Computed values

- CoCe8S17 [C2/m]: r2SCAN mean Bader atomic volume of cerium 18.1 Å^3, mean Bader atomic volume of cobalt 9.6 Å^3, mean Bader atomic volume of sulfur 25.1 Å^3
- GaRh3Sr2 [R-3m]: r2SCAN ρλ product along the least favorable axis 18.5 ×10⁻¹⁶ Ω m²
- Zn4RhZr5 [P4/mmm]: r2SCAN mean Bader atomic volume of zirconium 16.1 Å^3, mean Bader atomic volume of rhodium 22.6 Å^3, mean Bader atomic volume of zinc 19.7 Å^3
- Ta2VSi2 [P4/mbm]: r2SCAN formation energy from the elements -0.59 eV atom⁻¹
- C16H12CoN8 [P-1]: r2SCAN+rVV10 rigidity modulus 6.7 GPa, Young's modulus E 18.1 GPa, ν 0.35, density 1.61 g/cm3, bulk modulus (K) 12.3 GPa, Ranganathan–Ostoja-Starzewski anisotropy index 9.9
- RhRbAs [P4/nmm]: r2SCAN+rVV10 mean Bader effective charge QB of Rb 0.54 e, mean Bader effective charge QB of Rh -0.21 e, mean Bader effective charge QB of As -0.31 e
- Rb2AgHg2Cl8 [C2/m]: r2SCAN+rVV10 energy above the hull (EAH) 13 meV/atom, E_coh 2.57 eV atom⁻¹, density 4.53 g/cm3, E_form (SOC) -1.274 eV atom⁻¹
- Pd2FeSe6 [C2/m]: r2SCAN+rVV10 calculated VBM–CBM gap 0.00 eV
- Ti8C3N3S2 [P-3m1]: r2SCAN ħω_p (intraband, unscreened) 2.77 eV, lowest principal unscreened plasma frequency 2.38 eV, lowest plasmon frequency 16.74 eV, plasmonic figure of merit −ε′/ε″ at 633 nm 0.60, αs (opaque sample) 41 %, fraction of daylight transmitted by a 10-nm-thick film 39 %
- SrHfCu10 [Pmmm]: r2SCAN mean Bader atomic volume of strontium 17.4 Å^3, mean Bader atomic volume of hafnium 15.2 Å^3, mean Bader atomic volume of copper 14.2 Å^3
- BaScMgPt2 [I-4m2]: r2SCAN absolute value of eQV_zz/h at the scandium nucleus 13.0 MHz, frequency of the uppermost Sc NQR line 2.79 MHz, magnesium electric field gradient (Vzz) 0.81 ×10²¹ V/m², EFG asymmetry parameter η at the Mg site 0.00, absolute value of eQV_zz/h at the magnesium nucleus 3.88 MHz, frequency of the uppermost Mg NQR line 1.16 MHz
- GaCoMo [I4mm]: r2SCAN mean interband ε″ (800–2500 nm) 29